crystal	system	theory	remark	thermodynamic charge-state transition energy (+1/0) from the valence band top of Si₀.₇₅Ge₀.₂₅ [eV]	thermodynamic charge-state transition energy (0/-1) from the valence band top of Si₀.₇₅Ge₀.₂₅ [eV]
interstitial H near the interface of SiO₂ on Si₀.₇₅Ge₀.₂₅(001) strained to Si	8.3 Å into the Si0.75Ge0.25 from interface 1, bonded to 1 Ge + 1 Si at charge +1, bonded to 1 Si at charge -1	DFT-r2SCAN	one site in one model; a metastable level in HSE06; the same calculation in HSE06 missed its lab check	0.45	0.04